PBEsol predicts that Ga substituting for Zn in LiZnP (F-43m) (12.5% Ga) has a length of lattice vector a of 5.691 Å, a mean distance between the dopant and its 4 nearest neighbours of 2.483 Å and a per-atom volume change ΔV/V0 of 1.641 %.

PBEsol predicts that orthorhombic TiHfSiGe (#47) has a length of lattice vector a of 3.747 Å, a b of 3.810 Å, a lattice constant c of 4.552 Å, a ρ_calc of 8.359 g/cm^3, an average distance from each atom to its closest neighbor of 2.672 Å and an average nearest-neighbor distance around Ti (CN = 12) of 2.862 Å.

PBE predicts that monoclinic ZnMg₅O₆ (#12) has a length of lattice vector a of 15.66 Å, a b of 3.016 Å and a lattice constant c of 5.219 Å.

PBEsol predicts that a substitutional Fe impurity at the Zn site (site 7 of 7) in trigonal Zn₇MgO₈ (#156) (1 in every 21 substituted) has a length of lattice vector a of 3.242 Å, a lattice constant c of 20.79 Å, a mean distance between the dopant and its 4 nearest neighbours of 1.952 Å and a per-atom volume change ΔV/V0 of 0.278 %.

In the lab, SiC (P63mc) shows a = 3.08, c = 15.12 Å (6H, 298 K). PBE gives moissanite-6H (SiC) a length of lattice vector a of 3.101 Å and a lattice constant c of 15.22 Å.

PBEsol predicts that a substitutional Co impurity at the Al site (6-fold site) in monoclinic Al₂GaInO₆ (#8) (1 in every 6 substituted) has a length of lattice vector a of 12.40 Å, a b of 3.094 Å, a lattice constant c of 5.864 Å, a mean distance between the dopant and its 6 nearest neighbours of 2.071 Å and a per-atom volume change ΔV/V0 of 1.258 %.

PBE predicts that a substitutional Li impurity at the Mg site (site 2 of 2) in rhombohedral ZnMg₄O₅ (#166) (1 in every 16 substituted) has a length of lattice vector a of 3.011 Å, a lattice constant c of 36.95 Å, a mean distance between the dopant and its 6 nearest neighbours of 2.175 Å and a per-atom volume change ΔV/V0 of -0.375 %.

PBEsol gives a substitutional Sn impurity in cubic Zn (#225) (1 in every 27 substituted) a length of lattice vector a of 3.890 Å, a mean distance between the dopant and its 12 nearest neighbours of 2.827 Å and a per-atom volume change ΔV/V0 of 3.891 %.

PBEsol predicts that a substitutional Pb impurity at the Al site in tetragonal Al₄ZnMgO₈ (#119) (1 in every 8 substituted) has a length of lattice vector a of 5.862 Å, a lattice constant c of 8.251 Å, a mean distance between the dopant and its 6 nearest neighbours of 2.254 Å and a per-atom volume change ΔV/V0 of 6.585 %.

In the lab, SbAs (allemontite, R-3m) shows a density of 6 g/cm³. PBE gives monoclinic SbAs (#12) a length of lattice vector a of 7.793 Å, a b of 4.117 Å, a lattice constant c of 7.085 Å, a ρ_calc of 6.065 g/cm^3, an average distance from each atom to its closest neighbor of 2.675 Å and an average nearest-neighbor distance around Sb (CN = 6) of 3.081 Å.

PBE predicts that monoclinic AgPt₂Fe (#12) has a length of lattice vector a of 5.678 Å, a b of 5.679 Å, a lattice constant c of 3.816 Å, a ρ_calc of 14.95 g/cm^3, an average distance from each atom to its closest neighbor of 2.768 Å and an average nearest-neighbor distance around Ag (CN = 12) of 2.793 Å.

PBE+D3(BJ) predicts that a substitutional Bi impurity at the W site in trigonal MoWSe₄ (#164) (Bi doping level: 16.7%) has a length of lattice vector a of 3.342 Å, a lattice constant c of 25.34 Å, a mean distance between the dopant and its 6 nearest neighbours of 2.803 Å and a per-atom volume change ΔV/V0 of 3.470 %.

r²SCAN+rVV10 gives monoclinic Sn₂Ge₂SeTe₃ (#6) a length of lattice vector a of 4.712 Å, a b of 4.180 Å and a lattice constant c of 11.77 Å.

PBE predicts that a substitutional C impurity at the N site (site 4 of 6) in monoclinic SnAl₆ZnN₈ (#6) (1 in every 16 substituted) has a length of lattice vector a of 5.204 Å, a b of 6.385 Å, a lattice constant c of 5.540 Å, a mean distance between the dopant and its 4 nearest neighbours of 2.006 Å and a per-atom volume change ΔV/V0 of 0.881 %.

Experiment gives CuS2 (Pa-3) a = 5.79 Å (pyrite, synthesized under high pressure) and a density of 4.24 g/cm³ (pyrite type). LDA predicts that pyrite-type CuS₂ has a length of lattice vector a of 5.657 Å, a ρ_calc of 4.683 g/cm^3, an average distance from each atom to its closest neighbor of 2.149 Å and a minimum nearest-neighbour distance of 2.028 Å.

PBE gives a substitutional In impurity at the Pb site in orthorhombic TiPbO₃ (#35) (16.7% In doping, +1% biaxial strain in the (110) plane) a length of lattice vector a of 5.405 Å, a b of 5.481 Å, a lattice constant c of 4.802 Å, a mean distance between the dopant and its 4 nearest neighbours of 2.302 Å and a per-atom volume change ΔV/V0 of -0.185 %.